Formula; System; Method; Remark; Result
GaAs; Pt dopant on a Ga site, charge +1, no free-carrier scattering, 1e20 defects/cm³; r2SCAN + T-matrix and Boltzmann transport; "this method missed its lab check on dopants that give free carriers; the defect's scattering is probably a little low; rough, as its electronic state depends on the k-points; rough, as its distortion may be an artifact of one k-point; sensitive to a small gap between the defect's levels"; lattice thermal conductivity at 300 K (with only the defect's force-constant change) 15.1 W/(m K)
Sb atom replacing Si at the coincident-lattice interface between tetragonal MoSi2(110) and the (001) face of TiN; one solute atom per 1.06 nm², matched at 6:12 surface cells, rotated by 1.7°, TiN strained by 2.7% and -3.8%; DFT-r2SCAN; "not checked against measurements; an idealized interface, with no sites tried inside the TiN"; free-surface segregation energy from a substitutional site in bulk MoSi2 (negative if bound) (solute on the TiN fracture surface) -0.95 eV
gas-phase dissociative ionization e⁻ + MoCl3(NMe2) → MoCl3⁺ + NMe2 + 2 e⁻; -; CCSD(T)//ωB97X-D3(BJ); not checked against measurements; thermochemical threshold energy at 0 K 11.96 eV
cuprite Cu2O; P(i) migration, path: the lowest for long-range travel, charge +1; DFT-r2SCAN; "a rival form or path lies close; not checked against measurements"; "migration volume (positive if pressure raises the barrier) -6.5 Å³; slope of the migration barrier with tensile biaxial strain in the (001) plane (minimum over orientations) -11 meV/%; slope of the migration barrier with tensile biaxial strain in the (001) plane (maximum over orientations) 41 meV/%; slope of the migration barrier with tensile strain under uniaxial stress along [110] (minimum over orientations) -23 meV/%; slope of the migration barrier with tensile strain under uniaxial stress along [110] (maximum over orientations) 27 meV/%"
amorphous gallium-zinc oxide (1:1 Ga:Zn); "Ga atom (with a share of the trapped electrons; neighbours O at 1.85, 1.85 and 1.94 Å; nearest metal Ga at 2.46 Å; 1.43 Å from the defect) at an O vacancy with one H 2.2 Å away (charge -1; as H on metal; the missing O was bonded to 2 Ga and 2 Zn; the metals nearest to the vacant site are Ga at 1.4 Å, Ga at 1.6 Å, Zn at 2.1 Å, Zn at 2.6 Å and Zn at 2.7 Å)"; LAK on r2SCAN geometries; "such values missed their lab check; a learned potential made the glass; metals trap two of the electrons; the sign means little, as η is near 1"; "quadrupole coupling C_Q of ⁷¹Ga 16.7 MHz; field-gradient asymmetry η 0.92"
hydroxyl-covered (0001) face of alpha-Al2O3 with 15.3 bridged OH groups/nm²; "band of the rock of CH3 bonded to Si (mixed with the antisymmetric Si-C stretch of CH3 bonded to Si; Al-O stretch of OH bonded to two Al; the 3rd highest in wavenumber of 3 such; 2 modes per cell) at the reacting site after the step O-H* + SiMe3(NMe2) → O-SiMe3* + HNMe2, 1.4 nm² cell"; r2SCAN+rVV10; "such values missed their lab check in r2SCAN+rVV10; the product may have lower forms"; "harmonic wavenumber (intensity-weighted mean) 660 cm-1; harmonic wavenumber with D in place of H 511 cm-1"
AlN; Zn dopant on an Al site next to a H interstitial, net spin 1 μB at charge -1 and 0 μB at charge -2; DD-r2SCAN + one-dimensional multiphonon theory with HSE06 coupling; "one charge is never the lowest (negative U); the pair isn't bound at some charges; from an extrapolated curve; other routes probably dominate; such values missed their lab check badly, and real capture can be far faster"; direct multiphonon capture cross-section at 300 K (hole capture at charge -2) 4.5e-22 cm²
gas-phase ion-pair formation e⁻ + Fe(dmbd)(CO)3 → Fe(dmbd)(CO)2⁻ + CO⁺ + e⁻; dmbd: 2,3-dimethylbutadiene; ωB97M-V//ωB97X-D3(BJ); "not checked against measurements; the double hybrid and the other functionals disagree"; thermochemical threshold energy at 0 K 14.38 eV
reaction Ni(iPr-dad)2(g) + 25 O3(g) → Ni(s) + 12 CO2(g) + 4 HCN(g) + 13 H2(g) + 25 O2(g) + H2O(g); iPr-dad: 1,4-diisopropyl-1,4-diazabutadiene; ωB97M(2) with measured sublimation enthalpies; the same calculation in ωB97M-V missed its lab check; reaction enthalpy at 298 K -91.06 eV
6-atom Al cluster on TiN(111) terminated by a complete F layer at the positions of the next N layer; lowest form found, unreacted with the surface; RPBE; "the same calculation in r2SCAN+rVV10 missed its lab check; rests on an intact structure that is metastable against reacting with the surface; a cluster changed between flat and heaped in this method; an idealized termination"; "energy per atom relative to the bulk metal 1.29 eV; binding energy per atom against free atoms (positive if bound) 1.87 eV; energy to split into adsorbed clusters of 4 and 2 atoms 3.35 eV; energy to split into adsorbed clusters of 3 and 3 atoms 3.42 eV"
bromine-modified reconstructed m-HfO2(001), with O replaced by 2 Br (0.9 per 100 Å²); recoil ejection of Br from the surface, kick along the outward normal to the Br atom, which has 1 Br-Hf bond to the surface and is outermost, 1.06 nm² cell at 0 K; HSE06 on r2SCAN geometries; not checked against measurements; frozen-atom removal energy (to take neutral Br far away with every atom frozen) 4.93 eV
amorphous gallium-zinc oxide (2:1 Ga:Zn); "O atom (neighbours Ga at 1.83 Å (which has 5 O), Ga at 1.92 Å (4 O), Zn at 1.99 Å (5 O); 2.48 Å from the defect) at interstitial H (charge -1; as H on metal; nearest metals Ga at 1.7 Å, Ga at 1.8 Å, Zn at 2.7 Å, Zn at 3.0 Å and Ga at 3.1 Å)"; HSE06 ΔSCF on r2SCAN geometries; "not checked against measurements; a learned potential made the glass; usually not the lowest form at this charge; without the cell's charged background, about 0.2 eV higher per unit of positive charge"; core-level O 1s binding-energy shift (relative to its element's mean in the defect-free film) -0.84 eV